First-principles data

Compound  Symmetry  Case  Method  Remark  Result
gallium zinc oxide (amorphous, 1 Ga per 5 Zn)  -  O atom (neighbours Zn at 1.92 Å (which has 4 O), Ga at 1.96 Å (5 O), Zn at 2.05 Å (4 O), Zn at 2.11 Å (4 O)), defect-free, quenched sample 6, 1 eV broadening, energy scale calibrated to ZnO's measured peak  r2SCAN with half a core hole  not checked against measurements; a learned potential made the glass  O K-edge absorption cross section at the 1st of 3 peaks 1.14 Mb; σ$_{peak}$ (O K-edge, 2nd of 3 peaks) 1.16 Mb; O K-edge XANES intensity at the top of peak 3 of 3 (as a cross section) 0.48 Mb
SiO$_{2}$/4H-SiC(11$\bar{2}$0) stack  -  Si atom (bonded to 3 O at 1.61 to 1.72 Å and 1 C at 1.79 Å; 3.0 Å from the defect's centre; 0.4 Å into the amorphous SiO2 from the interface) at Si on C's site (charge +2; 2.6 Å into the 4H-SiC from the interface) in a stack  HSE06 ΔSCF  atoms' shifts narrowly missed their lab check; one small model of the interface; includes a wider rearrangement of the stack; atoms move off their sites; the frozen core made Si's shifts 12% too large in test molecules; not converged with the cell's size  Si 2p core-level shift relative to the same atom in the defect-free structure 3.41 eV
[Mo(C$_{6}$H$_{4}$O$_{2}$)(H$_{2}$O)$_{4}$]+ in aqueous media  -  octahedral, quartet, ligand bound by 2 phenolic O; ligand, in any protonation state: catecholate  ωB97M-V/SMD//B3LYP-D4 with no outer waters  a structure keeps a stray imaginary mode  highest occupied molecular orbital (HOMO) energy -7.245 eV; orbital energy of the possibly diffuse LUMO 0.451 eV; solvation energy ΔE$_{solv}$ in implicit solvent -423.6 kJ/mol; dipole moment about the center of mass 20.14 D
alpha-Al2O3  R-3c  Y on Al's site next to Zn on Al's site, charge +2, spin 3/2, about C1 symmetry, nucleus: O with 2 Al at 1.89 to 1.90 Å, 1 Zn at 2.05 Å and 1 Y at 2.12 Å, 2.61 Å from the atom with the most spin  r2SCAN on HSE06 geometries  the ground state is unsure; the sign means little, as η is near 1  ¹⁷O quadrupole coupling constant 3.29 MHz
gaseous LaCl2(NMe2)  -  name: dichloro(dimethylamido)lanthanum  G0W0@ωB97X-D3(BJ)//ωB97X-D3(BJ)  not checked against measurements  negative of the energy of occupied level 13 relative to vacuum, counted from the highest, degenerate levels grouped 22.7 eV; negative of the energy of occupied level 14 relative to vacuum, counted from the highest, degenerate levels grouped 23.1 eV; negative of the energy of occupied level 15 relative to vacuum, counted from the highest, degenerate levels grouped 23.1 eV; negative of the energy of occupied level 16 relative to vacuum, counted from the highest, degenerate levels grouped 25.8 eV; negative of the energy of occupied level 17 relative to vacuum, counted from the highest, degenerate levels grouped 26.4 eV; negative of the energy of occupied level 18 relative to vacuum, counted from the highest, degenerate levels grouped 26.7 eV
A-lanthanum oxide  -  C atom occupying an O lattice site, net spin 1 μB at charge +1 and 2 μB at charge 0, in a metastable form at charge +1  HISS  one charge is never the lowest (negative U); a lower electronic state was found; the host also self-traps holes; such values missed their lab check  vertical transition energy for radiative hole capture, initial charge state 0 1.48 eV; E$_{abs}$ for hole photoemission to the valence band from q = +1 (vertical) 3.13 eV
ferroelectric orthorhombic hafnium oxide  -  complex formed by a Ta atom occupying a Hf lattice site and an Y atom occupying a Hf lattice site, charge +1, spin 1/2, about C1 symmetry, nucleus: O with 3 Hf at 2.09 to 2.17 Å and 1 Y at 3.04 Å, 2.7 Å from the atom with the most spin  HSE06  the electron may be partly the host's own  isotropic hyperfine interaction with the oxygen-17 nucleus -7.67 MHz; ¹⁷O dipolar hyperfine coupling T (A∥ = a$_{iso}$ + 2T) -8.15 MHz; ¹⁷O quadrupole coupling constant 0.94 MHz; quadrupolar asymmetry parameter η$_{Q}$ 0.52; site spin magnetisation (Voronoi-cell integration) 0.046 electrons; net s-electron spin within the atom's projector augmented-wave sphere 0.001 electrons
OH-terminated α-cristobalite SiO$_{2}$(101), 4.9 single SiOH/nm²  -  reaction O-TaCl4* + AlHMe2 → O-TaHCl3* + AlMe2Cl (ligand swap with a co-reactant; following O-H* + TaCl5 → O-TaCl4* + HCl; the grafted Ta is bonded to one O and one OH of the surface), 1.63 nm² cell  ωB97M-V//r2SCAN+rVV10  not checked against measurements; the saddle may be that of another motion  transition-state energy relative to the adsorbed state 0.57 eV; relative energy of the transition state (zero = separated reactants) -0.71 eV; activation energy of the reverse reaction starting from the adsorbed products 0.92 eV; overall activation energy, largest rise from any state to a later one, with desorption included 1.18 eV
ordered Hf$_{0.5}$Zr$_{0.5}$O$_{2}$  #7  Co atom occupying a Hf lattice site, polar orthorhombic phase, Hf and Zr in alternate (001) planes, charge -1, spin 2, about C1 symmetry, nucleus: O with 2 Zr at 2.09 to 2.22 Å, 1 Co at 2.22 Å and 1 Hf at 2.23 Å, 2.22 Å from the atom with the most spin  HSE06  -  p contribution to the site's PAW-sphere spin magnetisation 0.064 electrons
β-phase Si$_{3}$N$_{4}$ (0001) surface functionalized with chlorine at 6.0 atoms/nm² and NH at 6.0 groups/nm²  -  etch step (*N)2(*NH)SiCl + HF(g) + NH3(g) → (*N)2SiClF + *NH2 + NH3(g) (HF breaking the Si-N back bond (to *NH), with NH3 as the proton's relay), 1.50 nm² cell  HSE06-D3(BJ)//r2SCAN+rVV10 with a CCSD(T) cluster correction  not checked against measurements; other bonds change too; the path runs on past a lower adduct  net energy change from isolated reactants to isolated products 1.51 eV; ΔE$_{rxn}$ from isolated reactants to adsorbed products (before desorption) 1.32 eV; energy required to desorb the volatile reaction product 0.19 eV
Ru(cyclo[C(CH2CH2)CHCHCHCH])(EtCp) adsorbed on Al/Ru-terminated RuAl(110)  -  -  r2SCAN+rVV10//rev-vdW-DF2  the same calculation in rev-vdW-DF2 missed its lab check; an adsorbate's ring lies on the surface, and has nearly left its metal; the slab's lower magnetic state isn't used  energy of formation from Ru(s), CH$_{4}$(g) and H$_{2}$(g) 13.43 eV
O/Rh(111) with 8.0 O atoms nm⁻² adsorbed on the originally clean surface  -  0.75 nm² cell  rev-vdW-DF2//r2SCAN+rVV10  r2SCAN+rVV10 missed its lab check on level shifts; r2SCAN+rVV10's magnetism here may be an artefact  vacuum level relative to the Fermi level 6.32 eV; shift in work function (ΔΦ) caused by the surface modification 0.88 eV
normal Si–O bond close to the interface of HfO$_{2}$/SiO$_{2}$ on Si(110)  -  1.0 Å into the amorphous SiO2 from interface 1, the upper (110) face of Si against SiO2, total charge 0, reaction: among the atoms of Si-O + H2, a step that breaks H-H and forms O-H and Si-H  r2SCAN+rVV10  one path at one site in one model; a more direct path may be much lower; may include a change elsewhere in the stack; not checked against measurements  ΔE$_{TS}$ vs. neutral site + H$_{2}$(g) 2.11 eV
decomposition of SiH$_{4}$* to SiH$_{3}$* + H* on Ru/Si-terminated RuSi(110) in the CsCl structure type, preloaded with 8.2 Cl/nm²  -  0.97 nm² cell  harmonic transition-state theory on r2SCAN+rVV10//rev-vdW-DF2  the same calculation in rev-vdW-DF2 missed its lab check on clean surfaces' barriers; the layer has a lower arrangement that the search missed; the surface itself rearranges; the layer rearranges into a higher form than its reference, and a lower one may exist; the search may have missed a lower arrangement of the layer; any barrier to entering the layer is left out  log10 of the reactive sticking probability at 300 °C, assuming no blocking by the layer -1.6
rutile GeO2  P42/mnm  N on O's site, net spin 0 μB at charge +5 and 1 μB at charge +4, in a metastable form at charge +4  HSE06 + one-dimensional multiphonon theory  it has rearranged away from the named sites; the same atoms are lower as another defect; an unsure charge correction; from an extrapolated curve; near or past the s-wave limit, so it only shows fast capture; such values missed their lab check badly, and real capture can be far faster  direct non-radiative multiphonon capture cross-section for electrons at 300 K, defect initially in charge state +5 1.4e-11 cm²; direct non-radiative multiphonon capture cross-section for electrons at 150 K, defect initially in charge state +5 2.6e-11 cm²; direct non-radiative multiphonon capture cross-section for electrons at 450 K, defect initially in charge state +5 9.3e-12 cm²; C$_{n}$ (300 K, direct multiphonon capture, defect charge q = +5 before capture) 0.00031 cm³/s; apparent activation energy for thermally activated electron capture, from σ$_{n}$(T) near 300 K, capture at charge +5 -0.02 eV
the aqueous cleavage of the Si-O bond of Si(OSiH3)2(OH)-OSiH3 (a cluster model of SiO2) by HF with H3PO4  -  3 further explicit waters, etchant at 1 mol/L, its parts already together, associative path  PBE0-D3(BJ)/SMD//B3LYP-D4  this method missed its lab check  Gibbs free energy of the first intermediate (adduct) relative to the separated reactants at 25 °C 37.7 kJ/mol
C-type scandium oxide  -  B atom occupying an O lattice site  r2SCAN with HSE06 band edges  the host's gap may be too narrow  trap level E$_{t}$ − E$_{v}$ (2+/0) 4.05 eV; trap depth E$_{c}$ − E$_{t}$ (2+/0) 1.64 eV
wurtzite gallium nitride  -  complex formed by a Mn atom occupying a Ga lattice site and a Si atom occupying a Ga lattice site, charge +1, Cs symmetry, local vibrational mode: the highest of 8, mainly a stretch of N-Si  r²SCAN  -  normalized kinetic energy distribution (KED) weight in the mode for a neighboring N atom 1.75 Å away from the defect's Si 0.69; fractional contribution of the defect's silicon atom to the kinetic energy of the mode 0.21; inclination to the c axis of the motion of the silicon atom in the defect 1 deg
zirconium disilicide  #63  unsupported 4.71-nm-thick nanosheet with (010) faces, made, 31 atomic layers, both faces Si-terminated and cut 2.14 Å above the next Zr layer, 300 K, current along [100]  r²SCAN  not checked against measurements  ballistic electrical conductance per unit transverse length 19.3 G₀/nm; ballistic conductance per unit cross-sectional area 0.318 ×10¹⁵ S/m²; ballistic conductance per unit area relative to bulk 0.959; conductivity relative to bulk at the same constant relaxation time 0.813
aqueous cleavage of the Si-O bond of Si((CH2)3NH2)(OH)2-OSiH3 (a cluster model of a low-k film or a silane's monolayer) by water (helped by H3PO4)  -  3 further explicit waters, etchant at 1 mol/L, associative path  ωB97M-V/C-PCM//B3LYP-D4  this method missed its lab check  ΔG‡ at 25 °C (maximum rise in G from the reactants or any prior minimum) 68.6 kJ/mol; log10(k$_{Eyring}$/s⁻¹) per bond at 25 °C with 1 mol/L etchant 0.8
TaH(NH3)Cp2 adsorbed on N-terminated ε-TaN(10-11)  -  -  RPBE//rev-vdW-DF2  the same calculation in rev-vdW-DF2 missed its lab check; an adsorbate's ring lies on the surface, and has nearly left its metal  E$_{f}$ (vs. Ta(s), CH$_{4}$(g), NH$_{3}$(g), H$_{2}$(g)) 11.31 eV
gallium zinc oxide (amorphous, 2 Ga per 1 Zn)  -  Ga atom (bonded to 4 O; 3.88 Å from the defect) at an O vacancy holding one H (charge +1; as H on metal; the missing O was bonded to 3 Ga; nearest metals Ga at 1.8 Å, Ga at 1.9 Å, Ga at 2.9 Å, Ga at 3.5 Å and Zn at 3.5 Å)  HSE06 on r2SCAN geometries  such values missed their lab check; a learned potential made the glass  NQCC C_Q for Ga-71 22.6 MHz
isolated In adatom at the A-type step (square microfacet) of Hf(0001)  -  -  PBEsol  -  E(step foot) − E(terrace) -0.585 eV
gas-phase abstraction Pt(MeCp)(CH3)3 + O → Pt(cyclo[C(CH2)CHCHCHCH])(CH3)3 + OH  -  -  PBE0-D3(BJ)//ωB97X-D3(BJ)  the same calculation in ωB97M-V missed its lab check on activation energies  activation enthalpy ΔH‡ at 298 K for the triplet pathway from isolated reactants -13.3 kJ/mol
beta-Ga2O3  C2/m  Cl on O's site next to Fe on Ga's site, charge +1, spin 5/2, on the O site with 3 Ga at a mean 1.91 Å and the Ga site with 6 O at a mean 2.00 Å, about C1 symmetry, nucleus: O with 2 Ga at 1.84 to 1.95 Å and 1 Fe at 1.95 Å, 1.95 Å from the atom with the most spin  HSE06  -  oxygen-17 hyperfine interaction tensor eigenvalue closest to zero -10.4 MHz; ¹⁷O A-tensor eigenvalue of intermediate magnitude -13.4 MHz; largest-magnitude principal value of the ¹⁷O hyperfine tensor -20.2 MHz; core contribution to the ¹⁷O Fermi contact term 3.92 MHz
N replacing O, plus added F, near the interface of an amorphous HfO$_{2}$ layer on amorphous In$_{2}$O$_{3}$  -  5.5 Å into the amorphous In2O3 from interface 1  HISS  one site in one model; includes a wider rearrangement of the stack; a lower state of another sort isn't counted; an unsure charge correction; not checked against measurements  binding energy with respect to atomic F (positive = exothermic binding) at E$_{F}$ = E$_{C}$ of amorphous In$_{2}$O$_{3}$ 3.96 eV
4H-SiC  P63mc  Cl on C's site next to interstitial F, on the hexagonal site of C, net spin 0 μB at charge 0 and 1 μB at charge -1, in a metastable form at charge 0  r²SCAN  a lower electronic state was found; the carrier changes its orbital on the way; such barriers missed their lab check, and real ones can be far lower  classical electron-capture energy barrier from the crossing of the configuration-coordinate curves, initial charge 0 0.06 eV; electron capture barrier from Marcus theory (initial charge state 0) 0.05 eV; Marcus activation energy for hole capture by the defect in charge state -1 2.24 eV
wurtzite aluminum nitride  -  complex formed by a Ca atom occupying an Al lattice site and a Ca atom occupying an Al lattice site, charge +1, spin 3/2, about C1 symmetry, nucleus: Al with 4 N at 1.86 to 1.90 Å, 3.92 Å from the atom with the most spin  r2SCAN on HSE06 geometries  the ground state is unsure  ²⁷Al nuclear quadrupole coupling constant (NQCC) 5.81 MHz; site spin magnetisation (Voronoi-cell integration) -0.006 electrons
the reaction ScCp2Cl* → Sc(cyclo[CCHCHCHCH])CpCl* + H* on Al/Sc-terminated Al3Sc(111) precovered with 3.4 CH3CH(CH2)CH3 per nm²  -  2.03 nm² cell  rev-vdW-DF2  this method missed its lab check on clean surfaces' barriers; it binds differently on the clean surface  difference in gas-referenced transition-state energy between the covered and clean surfaces (covered − clean) 1.87 eV
gallium arsenide  #216  As-site Bi at the As-core Frank partial dislocation of vacancy character, Burgers vector 1/3⟨111⟩, line along ⟨110⟩, fault plane (111), lowest core structure found, one defect per 16.0 Å of line  r²SCAN  -  d$_{min}$(Bi–X) in bulk, X = any neighboring atom, charge state 0 2.64 angstrom; Löwdin charge of Bi in the bulk, charge state 0 0.20 e; V$_{rel}$ in bulk (charge state 0) 15.7 Å³
aqueous Hf-O scission with F⁻ as the etching species (Hf(OH)$_{3}$-OHf(OH)$_{3}$ cluster for HfO$_{2}$)  -  6 further explicit waters, etchant at 1 mol/L, an alternative to the lowest path found, a path on which the metal first binds the new group  LC-ωPBE-D3(BJ)/SMD//B3LYP-D4  this method missed its lab check; the metal has fewer neighbors than in many solids, so may react far more easily than its film; the metal may hold too few waters; ωB97M-V's barriers on metals are below measured ones; forms with a further bridge, which can be much lower, were left out  ΔG‡ at 25 °C (maximum rise in G from the reactants or any prior minimum) 66.2 kJ/mol
ordered GeSe$_{0.25}$S$_{0.75}$  #2  Na in an interstitial position, an ordered alloy  r2SCAN+rVV10  -  Bader charge of the Na atom in charge state +1 0.81 e